Crystal & System & Functional & Remark & Result \\
\hline
O vacancy near the interface of amorphous SiO$_2$ on monolayer MoS$_2$ & a-SiO$_2$ side of interface 1, d = 1.8 Å & HSE06+D3(BJ) & one site in one model; a metastable level; includes a wider rearrangement of the stack; this method missed its lab check & Fermi level at the +2/+1 charge-state crossover, relative to the monolayer MoS$_2$ VBM 1.42 eV \\
near-interfacial O_i defect in the a-HfO$_2$/single-layer MoS$_2$ heterostructure & 0.4 Å into the monolayer MoS2 from interface 1, bonded to 3 Hf at charge +1, bonded to 3 Hf at charge -2 & TASK & one site in one model; includes a wider rearrangement of the stack; the defect moves or rebonds away from this site; not converged with the cell's size; its depth differs with its charge; the same calculation in HSE06 missed its lab check & Fermi level at the 0/-2 charge-state crossover, relative to the monolayer MoS$_2$ VBM 1.59 eV \\
S vacancy near the interface of amorphous Al$_2$O$_3$ on monolayer MoS$_2$ & interface 1, 1.5 Å into the single-layer MoS$_2$, bonded to 3 Mo & HSE06+D3(BJ) & one site in one model; a broken-symmetry spin state; this method missed its lab check & Fermi level at the 0/-1 charge-state crossover, relative to the monolayer MoS$_2$ VBM 1.40 eV; (0/-1) defect level below E$_C$ of 1L MoS$_2$ 0.72 eV; E$_t$ − E$_v$ (0/-1), a-Al$_2$O$_3$ 1.93 eV; E$_c$ − E(0/-1), amorphous Al$_2$O$_3$ 3.51 eV; Fermi level at the -1/-2 charge-state crossover, relative to the monolayer MoS$_2$ VBM 2.06 eV; (-1/-2) defect level below E$_C$ of 1L MoS$_2$ 0.06 eV \\